Q: What does optPBE-vdW give for W3Sn (space group Pm-3n)?
A: The density of states within about 0.4 eV of the Fermi level is 0.545 states/eV per atom.